Computed values

Task: estimate the r²SCAN result for NdAuSn [P63mc].
Answer: electron occupation of the 5p subshell per tin atom 3.1 and occupied Sn 5p band centre relative to E<sub>F</sub> -2.91 eV

Q: What does r²SCAN give for InNb<sub>3</sub>Ti<sub>4</sub> [P4/mmm, no. 123]?
A: The electron occupation of the 5p subshell per indium atom is 2.6 and the occupied In 5p band centre relative to E<sub>F</sub> is -2.45 eV.

Task: estimate the r²SCAN result for GaCa<sub>3</sub>Ge<sub>2</sub> [Pnma, no. 62].
Answer: electron occupation of the 4p subshell per germanium atom 3.8 and occupied Ge 4p band centre relative to E<sub>F</sub> -1.88 eV

Q: What does r2SCAN+rVV10 give for U<sub>3</sub>BaCs<sub>4</sub>S<sub>12</sub> [Im-3m, no. 229]?
A: The electron occupation of the 5p subshell per cesium atom is 6.0, the centre of gravity of the occupied Cs 5p states with respect to the top of the valence band is -7.46 eV, the electron occupation of the 5p subshell per barium atom is 5.9, the centre of gravity of the occupied Ba 5p states with respect to the top of the valence band is -12.10 eV, the electron occupation of the 6d subshell per uranium atom is 2.9 and the electron occupation of the 5f subshell per uranium atom is 2.8.

Q: What does r2SCAN+rVV10 give for C<sub>7</sub>H<sub>7</sub>IN<sub>2</sub>O [C2/c, no. 15]?
A: The electron occupation of the 2p subshell per carbon atom is 2.7, the centre of gravity of the occupied C 2p states with respect to the top of the valence band is -4.70 eV, the electron occupation of the 1s subshell per hydrogen atom is 0.6, the centre of gravity of the occupied H 1s states with respect to the top of the valence band is -6.23 eV, the electron occupation of the 2p subshell per oxygen atom is 4.7 and the centre of gravity of the occupied O 2p states with respect to the top of the valence band is -2.97 eV.

Q: What does r²SCAN give for Sc2ZrIr9 [P4/mmm]?
A: The electron occupation of the 3d subshell per scandium atom is 2.0, the occupied Sc 3d band centre relative to E<sub>F</sub> is -2.78 eV, the electron occupation of the 4d subshell per zirconium atom is 3.1, the occupied Zr 4d band centre relative to E<sub>F</sub> is -3.34 eV, the electron occupation of the 5d subshell per iridium atom is 7.9 and the occupied Ir 5d band centre relative to E<sub>F</sub> is -2.97 eV.

Q: What does r²SCAN give for SnPbCd<sub>2</sub>Cs<sub>4</sub> [Amm2, no. 38]?
A: The electron occupation of the 6p subshell per lead atom is 3.9, the centre of gravity of the occupied Pb 6p states with respect to the top of the valence band is -0.93 eV, the electron occupation of the 5s subshell per tin atom is 1.7, the centre of gravity of the occupied Sn 5s states with respect to the top of the valence band is -6.27 eV, the electron occupation of the 5p subshell per tin atom is 3.9 and the centre of gravity of the occupied Sn 5p states with respect to the top of the valence band is -0.98 eV.

Task: estimate the r²SCAN result for Sr4PbO6 [R-3c].
Answer: electron occupation of the 6s subshell per lead atom 1.0, centre of gravity of the occupied Pb 6s states with respect to the top of the valence band -6.43 eV, electron occupation of the 6p subshell per lead atom 0.9, centre of gravity of the occupied Pb 6p states with respect to the top of the valence band -2.64 eV, electron occupation of the 2p subshell per oxygen atom 5.2 and centre of gravity of the occupied O 2p states with respect to the top of the valence band -1.08 eV

Q: What does r2SCAN+rVV10 give for Cs3LaDy2Se6 [C2/m]?
A: The electron occupation of the 4p subshell per selenium atom is 4.9 and the centre of gravity of the occupied Se 4p states with respect to the top of the valence band is -1.32 eV.

Task: estimate the r2SCAN+rVV10 result for C<sub>32</sub>H<sub>32</sub>N<sub>2</sub>O<sub>2</sub> [P-1, no. 2].
Answer: electron occupation of the 2p subshell per nitrogen atom 3.5 and centre of gravity of the occupied N 2p states with respect to the top of the valence band -4.30 eV

Q: What does r2SCAN+rVV10 give for Sc<sub>2</sub>PoS<sub>2</sub> [Immm, no. 71]?
A: The electron occupation of the 3d subshell per scandium atom is 1.7, the electron occupation of the 6p subshell per polonium atom is 4.6, the centre of gravity of the occupied Po 6p states with respect to the top of the valence band is -1.87 eV, the electron occupation of the 3p subshell per sulfur atom is 4.8 and the centre of gravity of the occupied S 3p states with respect to the top of the valence band is -3.51 eV.

Task: estimate the r2SCAN+rVV10 result for RhOsLa<sub>4</sub>Cl<sub>2</sub> [P2/m, no. 10].
Answer: electron occupation of the 4d subshell per rhodium atom 8.3, occupied Rh 4d band centre relative to E<sub>F</sub> -2.53 eV, electron occupation of the 3p subshell per chlorine atom 5.4 and occupied Cl 3p band centre relative to E<sub>F</sub> -6.05 eV

Task: estimate the r²SCAN result for SrCa4Al5Sn [P-6m2].
Answer: electron occupation of the 3p subshell per aluminum atom 2.7, occupied Al 3p band centre relative to E<sub>F</sub> -2.50 eV, electron occupation of the 5s subshell per tin atom 1.7, occupied Sn 5s band centre relative to E<sub>F</sub> -6.78 eV, electron occupation of the 5p subshell per tin atom 4.1 and occupied Sn 5p band centre relative to E<sub>F</sub> -1.30 eV

Task: estimate the r²SCAN result for Ho8CoGa3 [P63mc].
Answer: electron occupation of the 5d subshell per holmium atom 2.1, occupied Ho 5d band centre relative to E<sub>F</sub> -1.71 eV, electron occupation of the 3d subshell per cobalt atom 7.9, occupied Co 3d band centre relative to E<sub>F</sub> -1.69 eV, electron occupation of the 4s subshell per gallium atom 1.2 and occupied Ga 4s band centre relative to E<sub>F</sub> -6.48 eV

Q: What does r²SCAN give for LaHfTaO6 [P-31c]?
A: The electron occupation of the 5d subshell per tantalum atom is 2.3, the centre of gravity of the occupied Ta 5d states with respect to the top of the valence band is -3.35 eV, the electron occupation of the 2p subshell per oxygen atom is 4.9 and the centre of gravity of the occupied O 2p states with respect to the top of the valence band is -1.82 eV.

Q: What does r2SCAN+rVV10 give for C<sub>14</sub>H<sub>24</sub>Cl<sub>2</sub>N<sub>4</sub>O<sub>10</sub> [P-1, no. 2]?
A: The electron occupation of the 2p subshell per carbon atom is 2.8, the centre of gravity of the occupied C 2p states with respect to the top of the valence band is -4.33 eV, the electron occupation of the 1s subshell per hydrogen atom is 0.6, the centre of gravity of the occupied H 1s states with respect to the top of the valence band is -5.36 eV, the electron occupation of the 2p subshell per oxygen atom is 4.8 and the centre of gravity of the occupied O 2p states with respect to the top of the valence band is -2.81 eV.

Task: estimate the r²SCAN result for InZnPt<sub>2</sub>Ba [I-4m2, no. 119].
Answer: electron occupation of the 5p subshell per barium atom 6.0, occupied Ba 5p band centre relative to E<sub>F</sub> -13.36 eV, electron occupation of the 5d subshell per platinum atom 9.3, occupied Pt 5d band centre relative to E<sub>F</sub> -3.04 eV, electron occupation of the 3d subshell per zinc atom 10 and occupied Zn 3d band centre relative to E<sub>F</sub> -7.29 eV

Q: What does r2SCAN+rVV10 give for C<sub>20</sub>H<sub>10</sub>La<sub>2</sub>O<sub>18</sub> [P-1, no. 2]?
A: The electron occupation of the 2p subshell per carbon atom is 2.4, the centre of gravity of the occupied C 2p states with respect to the top of the valence band is -5.11 eV, the electron occupation of the 2p subshell per oxygen atom is 4.7 and the centre of gravity of the occupied O 2p states with respect to the top of the valence band is -3.33 eV.

Task: estimate the r²SCAN result for AuCeN [P4/nmm, no. 129].
Answer: electron occupation of the 5d subshell per cerium atom 1.9, centre of gravity of the occupied Ce 5d states with respect to the top of the valence band -3.18 eV, electron occupation of the 4f subshell per cerium atom 0.9, centre of gravity of the occupied Ce 4f states with respect to the top of the valence band -1.69 eV, electron occupation of the 5d subshell per gold atom 9.7 and centre of gravity of the occupied Au 5d states with respect to the top of the valence band -3.63 eV

Q: What does r²SCAN give for CuRhLaCa [Amm2, no. 38]?
A: The electron occupation of the 5d subshell per lanthanum atom is 2.3, the occupied La 5d band centre relative to E<sub>F</sub> is -2.19 eV, the electron occupation of the 4f subshell per lanthanum atom is 0.2, the occupied La 4f band centre relative to E<sub>F</sub> is -1.80 eV, the electron occupation of the 4d subshell per rhodium atom is 8.6 and the occupied Rh 4d band centre relative to E<sub>F</sub> is -2.23 eV.

Task: estimate the r²SCAN result for HfTaV2Ge2 [P4mm].
Answer: electron occupation of the 5d subshell per hafnium atom 3.2, occupied Hf 5d band centre relative to E<sub>F</sub> -2.63 eV, electron occupation of the 5d subshell per tantalum atom 4.1, occupied Ta 5d band centre relative to E<sub>F</sub> -2.49 eV, electron occupation of the 3d subshell per vanadium atom 4.0 and occupied V 3d band centre relative to E<sub>F</sub> -1.84 eV

Q: What does r²SCAN give for In<sub>2</sub>Au<sub>4</sub>Mg<sub>2</sub>Ba<sub>3</sub> [P-3m1, no. 164]?
A: The electron occupation of the 5p subshell per barium atom is 6.0, the occupied Ba 5p band centre relative to E<sub>F</sub> is -13.93 eV, the electron occupation of the 5d subshell per gold atom is 9.8, the occupied Au 5d band centre relative to E<sub>F</sub> is -4.69 eV, the electron occupation of the 5s subshell per indium atom is 1.6 and the occupied In 5s band centre relative to E<sub>F</sub> is -5.44 eV.

Task: estimate the r²SCAN result for Cu<sub>4</sub>Sc<sub>3</sub>Ge<sub>4</sub> [Immm, no. 71].
Answer: electron occupation of the 4p subshell per germanium atom 3.4 and occupied Ge 4p band centre relative to E<sub>F</sub> -3.32 eV

Task: estimate the r²SCAN result for K2NaPdF6 [I4/mmm].
Answer: electron occupation of the 3p subshell per potassium atom 6.0, centre of gravity of the occupied K 3p states with respect to the top of the valence band -12.19 eV, electron occupation of the 4d subshell per palladium atom 7.9, centre of gravity of the occupied Pd 4d states with respect to the top of the valence band -3.29 eV, electron occupation of the 2p subshell per fluorine atom 5.7 and centre of gravity of the occupied F 2p states with respect to the top of the valence band -3.82 eV